clean W(110), tris(tert-butoxy)(hydroxy)silane adsorbed on a full inhibitor layer of (dimethylamino)trimethylsilane (bound by SiMe3(NMe2) → SiC5H14N* + ½ H2; 2.0 per nm²), A = 1.48 nm² per cell by r2SCAN+rVV10 => shortest intermolecular H···H contact (molecule to inhibitor) 2.04 Å, height of the precursor Si atom above the topmost heavy atom of the undisturbed layer 1.8 Å, net QTAIM (Bader) charge of the adsorbed species -0.01 e
amorphous SiO₂ film surface with an areal OH density of 4.1/nm², bis(ethylcyclopentadienyl)ruthenium adsorbed on a full inhibitor layer of octylphosphonic acid (bound by OctPO3H2 + OH* → PC8H18O3* + H2O; 4.1 per nm²), less one molecule per cell,, A = 1.45 nm² per cell by r2SCAN+rVV10 (remark: one patch of a glass that a learned potential made; the reference layer relaxed to a lower form; the slab has a lower form) => shortest intermolecular H···H contact (molecule to inhibitor) 2.15 Å, height of the precursor Ru atom above the topmost heavy atom of the undisturbed layer 1.2 Å, net QTAIM (Bader) charge of the adsorbed species 0.01 e
clean Ru(0001), tetrakis(dimethylamido)hafnium adsorbed on a full inhibitor layer of 1-hexene (bound by BuCHCH2 → C6H11* + ½ H2; 4.4 per nm²), A = 1.57 nm² per cell by r2SCAN+rVV10 => shortest intermolecular H···H contact (molecule to inhibitor) 2.16 Å, height of the precursor Hf atom above the topmost heavy atom of the undisturbed layer 1.6 Å, net QTAIM (Bader) charge of the adsorbed species 0.02 e
clean (100) surface of TiN, tris(methylcyclopentadienyl)yttrium adsorbed on a full inhibitor layer of aniline (bound by aniline → C6H6N* + ½ H2; 4.5 per nm²), less one molecule per cell,, A = 1.78 nm² per cell by r2SCAN+rVV10 => shortest intermolecular H···H contact (molecule to inhibitor) 2.16 Å, height of the precursor Y atom above the topmost heavy atom of the undisturbed layer 2.6 Å, net QTAIM (Bader) charge of the adsorbed species -0.01 e